- Nb3Ta2Mo4 (No. 164): DFT-PBEsol elastic stiffness coefficient c44 103.6 GPa, Poisson's ratio (Voigt–Reuss–Hill average) 0.344, longitudinal sound speed in the polycrystalline material 5.434 km/s, speed of sound (shear waves, polycrystal) 2.647 km/s, Debye temperature from elastic constants 348.4 K
- Hg2Be3S5 (No. 160): PET-OMat-S (machine-learned potential) elastic stiffness coefficient c44 32.50 GPa, Poisson's ratio (Voigt–Reuss–Hill average) 0.290, longitudinal sound speed in the polycrystalline material 4.607 km/s, speed of sound (shear waves, polycrystal) 2.506 km/s, Debye temperature from elastic constants 313.0 K
- Pt2CuLi (Fm-3m): DFT-HSE06 elastic stiffness coefficient c44 93.42 GPa, Poisson's ratio (Voigt–Reuss–Hill average) 0.395
- PtAl4Ge (No. 123): PET-OMat-S (machine-learned potential) elastic stiffness coefficient c44 42.04 GPa, Poisson's ratio (Voigt–Reuss–Hill average) 0.360, longitudinal sound speed in the polycrystalline material 4.621 km/s, speed of sound (shear waves, polycrystal) 2.162 km/s, Debye temperature from elastic constants 275.3 K
- ordered InP0.5Sb0.5 (No. 156): MACE-MPA-0 (machine-learned potential) elastic stiffness coefficient c44 17.63 GPa, Poisson's ratio (Voigt–Reuss–Hill average) 0.325, empirically estimated Vickers hardness 2.926 GPa, longitudinal sound speed in the polycrystalline material 3.826 km/s, speed of sound (shear waves, polycrystal) 1.948 km/s, Debye temperature from elastic constants 206.7 K
- ScLaCuGa (No. 216): DFT-PBEsol elastic stiffness coefficient c44 19.06 GPa, Drude plasma energy ħω_p averaged over directions 1.921 eV, product of resistivity and electron mean free path, averaged over directions 24.62 10⁻¹⁶ Ω m², Poisson's ratio (Voigt–Reuss–Hill average) 0.379, longitudinal sound speed in the polycrystalline material 3.935 km/s, speed of sound (shear waves, polycrystal) 1.739 km/s
- Au4Pd3 (No. 139): DFT-PBEsol elastic stiffness coefficient c44 63.85 GPa, Poisson's ratio (Voigt–Reuss–Hill average) 0.392, longitudinal sound speed in the polycrystalline material 3.860 km/s, speed of sound (shear waves, polycrystal) 1.629 km/s, Debye temperature from elastic constants 218.1 K
- In2Al5As4P3 (R3m): PET-MAD-S 1.6 (machine-learned potential) elastic stiffness coefficient c44 33.20 GPa, Poisson's ratio (Voigt–Reuss–Hill average) 0.267, empirically estimated Vickers hardness 5.695 GPa, longitudinal sound speed in the polycrystalline material 5.556 km/s, speed of sound (shear waves, polycrystal) 3.131 km/s, Debye temperature from elastic constants 362.9 K